Calculated properties

A15 Nb3Os (Pm-3n), r2SCAN structure by r²SCAN with spin–orbit coupling + Boltzmann transport with a constant relaxation time (remark: the same calculation in r2SCAN missed its lab check on Hall coefficients for a constant mean free path) -> ordinary Hall coefficient R0 in the weak-field limit at 295 K (negative for electron-like carriers) 0.436 ×10⁻¹⁰ m³/C
primitive tetragonal B₄Rh₄Y, after r2SCAN structural relaxation by PBEsol + Boltzmann transport with a constant mean free path (remark: the same calculation in r2SCAN missed its lab check) -> weak-field ordinary Hall coefficient at 295 K with the magnetic field along the a axis -0.544 ×10⁻¹⁰ m³/C, normal Hall coefficient at 295 K in a weak magnetic field parallel to c (negative for n-type conduction) -2.91 ×10⁻¹⁰ m³/C, low-field ordinary Hall constant at 295 K, averaged over field directions (positive if hole-like) -1.33 ×10⁻¹⁰ m³/C
tetragonal CaP₂Pd₂ (No. 139), after r2SCAN structural relaxation by LAK + Boltzmann transport with a constant mean free path (remark: the same calculation in r2SCAN missed its lab check; the mean Hall coefficient's sign depends on the scattering that is assumed) -> weak-field ordinary Hall coefficient at 295 K with the magnetic field along the a axis 0.033 ×10⁻¹⁰ m³/C, normal Hall coefficient at 295 K in a weak magnetic field parallel to c (negative for n-type conduction) 0.486 ×10⁻¹⁰ m³/C, low-field ordinary Hall constant at 295 K, averaged over field directions (positive if hole-like) 0.184 ×10⁻¹⁰ m³/C
B20 AlPt, after r2SCAN structural relaxation by PBEsol + Boltzmann transport with a constant mean free path (remark: the same calculation in r2SCAN missed its lab check) -> ordinary Hall coefficient R0 in the weak-field limit at 295 K (negative for electron-like carriers) 15.7 ×10⁻¹⁰ m³/C
hexagonal CdLaPd (No. 189), after r2SCAN structural relaxation by HSE06 + Boltzmann transport with a constant relaxation time (remark: the same calculation in r2SCAN missed its lab check on Hall coefficients for a constant mean free path) -> weak-field ordinary Hall coefficient at 295 K with the magnetic field along the a axis -2.99 ×10⁻¹⁰ m³/C, normal Hall coefficient at 295 K in a weak magnetic field parallel to c (negative for n-type conduction) -4.91 ×10⁻¹⁰ m³/C, low-field ordinary Hall constant at 295 K, averaged over field directions (positive if hole-like) -3.63 ×10⁻¹⁰ m³/C
theta-CuGa₂, after r2SCAN structural relaxation by r²SCAN with spin–orbit coupling + Boltzmann transport with a constant mean free path (remark: the same calculation in r2SCAN missed its lab check; a component's sign depends on the scattering that is assumed) -> weak-field ordinary Hall coefficient at 295 K with the magnetic field along the a axis -0.483 ×10⁻¹⁰ m³/C, normal Hall coefficient at 295 K in a weak magnetic field parallel to c (negative for n-type conduction) 0.607 ×10⁻¹⁰ m³/C, low-field ordinary Hall constant at 295 K, averaged over field directions (positive if hole-like) -0.120 ×10⁻¹⁰ m³/C
tetragonal Mg₂Rh (No. 139), after r2SCAN structural relaxation by r²SCAN + Boltzmann transport with a constant relaxation time (remark: this method missed its lab check on Hall coefficients for a constant mean free path) -> weak-field ordinary Hall coefficient at 295 K with the magnetic field along the a axis 0.012 ×10⁻¹⁰ m³/C, normal Hall coefficient at 295 K in a weak magnetic field parallel to c (negative for n-type conduction) 1.88 ×10⁻¹⁰ m³/C, low-field ordinary Hall constant at 295 K, averaged over field directions (positive if hole-like) 0.634 ×10⁻¹⁰ m³/C
hexagonal BaCdGe (No. 194), after r2SCAN structural relaxation by HSE06 + Boltzmann transport with a constant mean free path (remark: the same calculation in r2SCAN missed its lab check; its Fermi surface is small, so slight doping could change this greatly; the mean Hall coefficient's sign depends on the scattering that is assumed; so anisotropic that a polycrystal's value can lie far from the mean) -> weak-field ordinary Hall coefficient at 295 K with the magnetic field along the a axis -133 ×10⁻¹⁰ m³/C, normal Hall coefficient at 295 K in a weak magnetic field parallel to c (negative for n-type conduction) 194 ×10⁻¹⁰ m³/C, low-field ordinary Hall constant at 295 K, averaged over field directions (positive if hole-like) -23.9 ×10⁻¹⁰ m³/C
CuTe2 (Pa-3), r2SCAN structure by PBEsol + Boltzmann transport with a constant relaxation time (remark: the same calculation in r2SCAN missed its lab check on Hall coefficients for a constant mean free path) -> ordinary Hall coefficient R0 in the weak-field limit at 295 K (negative for electron-like carriers) 1.49 ×10⁻¹⁰ m³/C
Ta2N (P-3m1), r2SCAN structure by r²SCAN + Boltzmann transport with a constant mean free path (remark: this method missed its lab check) -> weak-field ordinary Hall coefficient at 295 K with the magnetic field along the a axis -0.904 ×10⁻¹⁰ m³/C, normal Hall coefficient at 295 K in a weak magnetic field parallel to c (negative for n-type conduction) -1.30 ×10⁻¹⁰ m³/C, low-field ordinary Hall constant at 295 K, averaged over field directions (positive if hole-like) -1.03 ×10⁻¹⁰ m³/C
hexagonal Cd₂Lu (No. 191), after r2SCAN structural relaxation by LAK + Boltzmann transport with a constant relaxation time (remark: the same calculation in r2SCAN missed its lab check on Hall coefficients for a constant mean free path; the lattice has imaginary phonons at 295 K in one or more functionals; the mean Hall coefficient's sign depends on the scattering that is assumed) -> weak-field ordinary Hall coefficient at 295 K with the magnetic field along the a axis -0.958 ×10⁻¹⁰ m³/C, normal Hall coefficient at 295 K in a weak magnetic field parallel to c (negative for n-type conduction) 2.42 ×10⁻¹⁰ m³/C, low-field ordinary Hall constant at 295 K, averaged over field directions (positive if hole-like) 0.168 ×10⁻¹⁰ m³/C
tetragonal BiNi₂Y₅ (No. 140), after r2SCAN structural relaxation by PBEsol + Boltzmann transport with a constant relaxation time (remark: the same calculation in r2SCAN missed its lab check on Hall coefficients for a constant mean free path) -> weak-field ordinary Hall coefficient at 295 K with the magnetic field along the a axis 6.84 ×10⁻¹⁰ m³/C, normal Hall coefficient at 295 K in a weak magnetic field parallel to c (negative for n-type conduction) -7.15 ×10⁻¹⁰ m³/C, low-field ordinary Hall constant at 295 K, averaged over field directions (positive if hole-like) 2.18 ×10⁻¹⁰ m³/C